Computed values

Within DFT-HSE06, W3Ta (space group Immm) (remark: without LO-TO splitting) is found to have a top zone-centre optical mode of 223 1/cm. MgCdTe2 (space group P-4m2) (at 0.5 GPa) was studied in DFT-PBEsol (remark: without LO-TO splitting), where its top zone-centre optical mode equals 260 1/cm.